Simulation summary

When a C atom (in C3H9Si; bonded to 3 H and Si; one of 3 alike) of reacted SiMe3Cl (split into C3H9Si (on Si) and Cl (on Si)) on bare NiSi(010), in the setting Pnma, whose b is the shortest axis (coverage 0.89 per nm²) is calculated with RPBE ΔSCF on r2SCAN+rVV10 geometries (remark: its lab check passed, but had no case like this; the thin slab distorts; the surface is metastable, as it has a lower form; other products may be lower), the C 1s core-level binding energy relative to E$_{F}$ (calibrated against one experimental peak) is 283.66 eV.
We ran G0W0@r2SCAN + r2SCAN relaxation energies on interstitial B in alpha-quartz GeO2 (P3121) (remark: a lower state may be missing; not converged with the cell's size; an unsure finite-size correction; the host's gap may be too narrow; the carriers probably lie mostly on the host's atoms; the guest may have taken a host atom's site; not checked against measurements) and found that its transition level (+/3+) above E$_{v}$ is 2.67 eV.